[r2SCAN molecular dynamics] Si(110), with one H on each top Si atom, then modified (added HCl: 0.8 per nm²), recoil ejection of SiCl from the surface, kick along the outward normal to the group SiCl as a whole, which has 3 Si-Si bonds to the surface and whose Si lies 2.59 Å below the highest atom, 1.25 nm² cell at 0 K, one trajectory after a recoil of 10.49 eV: largest displacement in the slab (as the SiCl comes clear) = 1.19 Å
[r2SCAN molecular dynamics] Si0.5Ge0.5(100) (2×1), H-capped on every dimer atom, with 13.1 nm⁻² of extra O added, recoil ejection of OH from the surface, 7.268 eV center-of-mass recoil of OH along the outward normal, with its O atom 0.26 Å below the highest atom and 1 O-Si bond to the substrate, cell area 1.22 nm², T = 0 K, one trajectory: largest displacement in the slab (as the OH comes clear) = 1.11 Å